Simulation summary

* TlLaCdSe3 (space group Cmcm): r2SCAN+rVV10 average Bader volume of Tl 31.3 Å³, average Bader volume of La 21.9 Å³, average Bader volume of Cd 19.8 Å³, average Bader volume of Se 35.1 Å³